Task: estimate the GGA-PBEsol result for CdZn₄SSe₄ (No. 119).
Answer: frequency of the lowest Γ-point optical mode (negative values denote imaginary frequencies) 40.53 cm-1

Q: What does PET-OMat-S (machine-learned potential) give for YNi₄Sb₂ (No. 136)?
A: The frequency of the lowest Γ-point optical mode (negative values denote imaginary frequencies) is 52.41 cm-1.

Task: estimate the PET-OMat-S (machine-learned potential) result for AgHg₂AlS₄ (No. 121).
Answer: frequency of the lowest Γ-point optical mode (negative values denote imaginary frequencies) 29.38 cm-1

Task: estimate the MACE-MPA-0 (machine-learned potential) result for Sr8Ag (I4/mmm).
Answer: frequency of the lowest Γ-point optical mode (negative values denote imaginary frequencies) -26.35 cm-1

Q: What does PET-OMat-S (machine-learned potential) give for Mn₆Co₅Ga (No. 65)?
A: The frequency of the lowest Γ-point optical mode (negative values denote imaginary frequencies) is 102.2 cm-1.

Q: What does GGA-PBEsol give for MgY2GeO6 (R-3)?
A: The frequency of the lowest Γ-point optical mode (negative values denote imaginary frequencies) is 82.77 cm-1.

Q: What does MACE-MPA-0 (machine-learned potential) give for CsCaSbCl₆ (No. 149)?
A: The frequency of the lowest Γ-point optical mode (negative values denote imaginary frequencies) is 39.56 cm-1.

Task: estimate the GGA-PBEsol result for Pd₄Au₄Ag (No. 139).
Answer: frequency of the lowest Γ-point optical mode (negative values denote imaginary frequencies) 82.47 cm-1

Task: estimate the GGA-PBEsol result for W3GeSi5 (I4mm).
Answer: frequency of the lowest Γ-point optical mode (negative values denote imaginary frequencies) 108.8 cm-1

Task: estimate the GGA-PBEsol result for NbMo₅ (No. 12).
Answer: frequency of the lowest Γ-point optical mode (negative values denote imaginary frequencies) 169.5 cm-1

Task: estimate the SevenNet-l3i5 (machine-learned potential) result for Zr₂Co₂Al (No. 71).
Answer: frequency of the lowest Γ-point optical mode (negative values denote imaginary frequencies) 90.73 cm-1

Q: What does PET-MAD-S 1.6+D3(BJ) (machine-learned potential) give for K₂Cd₃SnP₄ (No. 8)?
A: The frequency of the lowest Γ-point optical mode (negative values denote imaginary frequencies) is 45.93 cm-1.

Q: What does PET-OMat-S (machine-learned potential) give for Ti₅GeSb₂ (No. 140)?
A: The frequency of the lowest Γ-point optical mode (negative values denote imaginary frequencies) is 82.87 cm-1.

Task: estimate the PET-OMat-S (machine-learned potential) result for HfTe4 (P4/mcc).
Answer: frequency of the lowest Γ-point optical mode (negative values denote imaginary frequencies) 55.82 cm-1

Task: estimate the MACE-MPA-0 (machine-learned potential) result for Pd4AgO8 (C2/m).
Answer: frequency of the lowest Γ-point optical mode (negative values denote imaginary frequencies) 53.85 cm-1

Q: What does rVV10 give for MgSnAt₄ (No. 12)?
A: The frequency of the lowest Γ-point optical mode (negative values denote imaginary frequencies) is 32.09 cm-1.

Task: estimate the PET-OMat-S (machine-learned potential) result for LaRh₂NiGa₄ (No. 166).
Answer: frequency of the lowest Γ-point optical mode (negative values denote imaginary frequencies) 75.07 cm-1

Q: What does GGA-PBEsol give for PtCuAl (No. 216)?
A: The frequency of the lowest Γ-point optical mode (negative values denote imaginary frequencies) is 185.8 cm-1.

Task: estimate the GGA-PBEsol result for Nb₅Mo₄Fe (No. 123).
Answer: frequency of the lowest Γ-point optical mode (negative values denote imaginary frequencies) 50.19 cm-1

Task: estimate the Stillinger-Weber (force field) result for Cd₂Hg₃STe₄ (No. 8).
Answer: frequency of the lowest Γ-point optical mode (negative values denote imaginary frequencies) 37.76 cm-1

Task: estimate the GGA-PBEsol result for Zr₅MnSb₂ (No. 140).
Answer: frequency of the lowest Γ-point optical mode (negative values denote imaginary frequencies) 70.50 cm-1

Task: estimate the GGA-PBEsol result for Al₅P₂AsSb₂ (No. 160).
Answer: frequency of the lowest Γ-point optical mode (negative values denote imaginary frequencies) 39.01 cm-1

Q: What does GGA-PBEsol give for IrRhNi2Al4 (P4/mmm)?
A: The frequency of the lowest Γ-point optical mode (negative values denote imaginary frequencies) is 85.81 cm-1.

Task: estimate the GGA-PBEsol result for NbPtPd₄ (No. 65).
Answer: frequency of the lowest Γ-point optical mode (negative values denote imaginary frequencies) 105.7 cm-1

Task: estimate the GGA-PBEsol result for Mn₅Ir (No. 189).
Answer: frequency of the lowest Γ-point optical mode (negative values denote imaginary frequencies) 173.6 cm-1

Task: estimate the GGA-PBEsol result for Ba₂CaAg₂S₄ (No. 12).
Answer: frequency of the lowest Γ-point optical mode (negative values denote imaginary frequencies) 52.81 cm-1

Task: estimate the GGA-PBEsol result for Co2GaGe (Fm-3m).
Answer: frequency of the lowest Γ-point optical mode (negative values denote imaginary frequencies) 189.3 cm-1

Task: estimate the MACE-MPA-0 (machine-learned potential) result for ordered Hf₀.₅Zr₀.₅Cu₃ (No. 148).
Answer: frequency of the lowest Γ-point optical mode (negative values denote imaginary frequencies) 59.94 cm-1

Task: estimate the MACE-MPA-0 (machine-learned potential) result for ordered Sc₀.₂In₀.₈N (No. 87).
Answer: frequency of the lowest Γ-point optical mode (negative values denote imaginary frequencies) 119.8 cm-1

Task: estimate the rVV10 result for HfSbSe₄ (No. 12).
Answer: frequency of the lowest Γ-point optical mode (negative values denote imaginary frequencies) 35.44 cm-1

Q: What does GGA-PBEsol give for HfAgCuIn (No. 216)?
A: The frequency of the lowest Γ-point optical mode (negative values denote imaginary frequencies) is 120.2 cm-1.

Task: estimate the GGA-PBEsol result for TiNbGe (No. 139).
Answer: frequency of the lowest Γ-point optical mode (negative values denote imaginary frequencies) 114.0 cm-1